First-principles data

When the (11$\bar{2}$0) face of RuPdSi$_{4}$ (R$\bar{3}$m) (8.1 Å thick) is calculated with GGA-PBE, the DOS within ~0.2 eV of E$_{F}$ is 0.433 states/eV per atom.

When the (010) face of SnGe$_{2}$N$_{4}$ (P2$_{1}$/m) (8.0 Å thick) is calculated with DFT-LDA, the EA is 5.72 eV.

We ran HSE06@PBE on a (11$\bar{2}$0) thin film of potassium bismuth disulfide (KBiS$_{2}$) (~10 Å thick, outermost K replaced by Na) and found that its calculated min. direct gap is 1.732 eV.

We ran r2SCAN meta-GGA on the (010) face of HfNbAl$_{6}$ (C2/m) (5.8 Å thick) and found that its work function φ is 4.37 eV.

We ran GGA-PBE on the (001) face of B1 cadmium(II) selenide (14.3 Å thick) and found that its surface energy σ is 0.22 J m-2.

We ran GGA-PBEsol on Ti$_{3}$C$_{2}$Ge MAX phase and found that its lattice parameter a is 3.064 Å and its length of lattice vector c is 17.71 Å. In experiments on it, a = 3.07, c = 17.76 Å.

We ran r2SCAN+D3(BJ) on the (11-20) surface of wurtzite MgSe (P63mc) (6.3 Å film) and found that its EA is 2.87 eV.

We ran PET-OMAD-S (machine-learned potential) on Ge replacing Ga in zinc-blende gallium mononitride (F$\bar{4}$3m) (1 of 16 replaced) and found that its substitution energy is 0.59 eV.

We ran SevenNet-l3i5 (machine-learned potential) on the (10$\bar{1}$0) face of BaCa$_{2}$F$_{6}$ (P$\bar{3}$m1) (7.0 Å thick) and found that its surface energy σ is 0.50 J m-2.

We ran DFT-LDA on Sb substituting for Sn in Ti6BSn2 (P-62m) (1 in 6) (remark: doubtful: it includes the strain energy of another functional's geometry) and found that its substitution energy is -0.72 eV.

We ran GGA-PBEsol on the (11-20) surface of SnSi3 (P3m1) (4.0 Å film, hydrogen-capped) and found that its VBM depth below vacuum is 5.49 eV.

When CoIr$_{3}$C (P4/mmm) is calculated with DFT-LDA (remark: doubtful: the cell and its end members may not have kept one structure), the formation energy referenced to the Pm$\bar{3}$m phases of Co$_{4}$C and Ir$_{4}$C is -52.49 meV per atom.

When a neutral vacant Se site (next to 1 Al) in LiLu$_{4}$AlSe$_{8}$ (F$\bar{4}$3m) (supercell size: 28 atoms, reference: pure elements) is calculated with PET-OMAD-S (machine-learned potential), the defect formation energy is 3.27 eV.

We ran HSE06 hybrid DFT on a neutral vacant O site in PdCrO$_{2}$ (C2/m) (cell size N$_{atoms}$ = 32) and found that its total magnetization of the cell is 0.188 μ_B and its largest atomic spin magnetic moment is 2.349 μ_B.

We ran rev-vdW-DF2 on a 2D form of Sb$_{2}$Ge$_{3}$O$_{9}$ (P6$_{3}$/m) (2L) and found that its VBM depth below vacuum is 5.80 eV.

When Ti$_{4}$Fe$_{3}$Co (Im$\bar{3}$m) is calculated with GGA-PBEsol, the magnetic moment per atom is 0.09 Bohr magnetons per atom.

We ran SevenNet-l3i5 (machine-learned potential) on Ga substituting for Sn (site 1 of 2) in Sn2Si3C2Ge3 (P1) (1 in 6) (remark: doubtful: it relaxed to a cell whose proportions differ from the given one's by over 8%) and found that its substitution energy is -0.74 eV.

We ran WC on the (001) surface of ZrTiO4 (P2/c) (10.2 Å film) and found that its EA is 3.59 eV.

When Sn3WS4Se4 (P-6m2) is calculated with rVV10, the calculated density is 5.801 g/cm^3, the mean nearest-neighbor separation is 2.684 Å, the lattice parameter a is 3.619 Å, the length of lattice vector c is 24.84 Å, the average distance from W to its 6 nearest neighbors is 2.552 Å and the average distance from Sn to its 6 nearest neighbors is 2.729 Å.

When ordered ZnSe$_{0.5}$S$_{0.5}$ (P2) is calculated with GGA-PBEsol, the calculated density is 5.370 g/cm^3, the mean nearest-neighbor separation is 2.378 Å, the lattice parameter a is 6.654 Å, the b is 3.841 Å, the length of lattice vector c is 8.776 Å and the β (conventional cell) is 90.01 °.

When W$_{3}$S$_{5}$Se (Cm) is calculated with GGA-PBE (remark: doubtful), the m$_{e}$* is 0.55 m₀.

When a 2D form of CuHFCl (R3m) (2L) is calculated with HSE06 hybrid DFT (remark: doubtful: the step to a band edge, which was taken from another method's bands, may not hold here), the calculated bandgap energy is 0.00 eV.

When TiNiTaCo$_{6}$Al$_{3}$ (Pmm2) is calculated with GGA-PBEsol, the average distance from Ni to its 12 nearest neighbors is 2.613 Å.

We ran r2SCAN meta-GGA on the (111) face of L12 Fe$_{3}$Ga (6.3 Å thick) and found that its work function φ is 4.76 eV.